Computed values

formula & symmetry & system & method & computed band-gap energy [eV] \\
\hline
MgHf2Ni2 & P4/mbm & (100) surface, 10.8 Å film & rMS-RPBEl & 0.0 \\
ScZrBi & - & (001) film, about 8 Å thick (on the ordered crystal's own axes), with Lu for the outermost Sc & mTASK & 0.0 \\
tetragonal ScPd$_4$Au$_3$ & I4/mmm & - & HISS & 0.0 \\
SrCa4S5 & C2/m & (100) surface, 5.8 Å film & PBEsol+D3(BJ) & 0.9 \\
cubic LiLuNiGe(1 1 0) surface & F$\bar{4}$3m & 4.3-Å-thick slab & HLE16 & 0.0 \\
hafnia & - & (100)-oriented film, thickness: approx. 7 Å & HSEsol & 5.3 \\
tetragonal ScTi$_2$Fe$_3$(1 0 1) surface & P4/mmm & 11.2-Å-thick slab & optPBE-vdW & 0.0 \\
orthorhombic Hf$_6$CoPd$_2$ & Amm2 & - & BEEF-vdW & 0.0 \\
orthorhombic Ti$_3$Ir$_2$CuGaAl$_2$ & Amm2 & - & DFT (LDA) & 0.0 \\
TaNi$_3$ & - & (0001)-oriented film, t ≈ 13 Å, outermost Ni atoms replaced with Cu & DFT (LDA) & 0.0 \\
tetragonal LaRhNiSnAs(1 0 0) surface & P4/nmm & 4.3-Å-thick slab & HSEsol & 0.0 \\
TaAuAg & - & (110)-oriented film, t ≈ 8 Å, outermost Ag atoms replaced with Cd & DFT-HSE06 & 0.0 \\
OsO2Cl2 & I4/mmm & sheet, 1 layer & DFT (LDA) & 0.0 \\
Sn9Ge3Si8 & C2 & - & DFT-HSE06 & 0.4 \\
tetragonal WRh$_4$Pt$_4$ & I4/mmm & - & optPBE-vdW & 0.0 \\
orthorhombic TaCo$_6$Al$_5$(0 1 0) surface & Cmmm & 6.1-Å-thick slab & DFT-HSE06 & 0.0 \\
hexagonal SrIn$_2$N$_2$(11$\bar{2}$0) surface & P6$_3$/mmc & 5.2-Å-thick slab & DFT-r2SCAN & 0.0 \\
Hf3Ti2TaN6 & C2/m & (010) surface, 4.7 Å film & HISS & 0.0 \\
Sc2Bi2Sb2Te9 & Cm & - & HSE03 & 0.9 \\
trigonal Cd$_2$Zn$_4$S$_5$Te & P3 & - & DFT-HSE06 & 2.6 \\
tetragonal Y$_2$CoAg & P4/mmm & - & DFT-HSE06 & 0.0 \\
BiSb$_3$Te$_6$ & - & (010)-oriented film, around 8 Å in thickness, indices relative to the ordered structure's axes, outermost Te exchanged for Se & TASK & 1.0 \\
Sc3ZnAl3Ge2 & P-62m & (10-10) surface, 5.9 Å film & DFT-HSE06 & 0.0 \\
tetragonal PtNi$_8$ & I4/mmm & - & DFT-HSE06 & 0.0 \\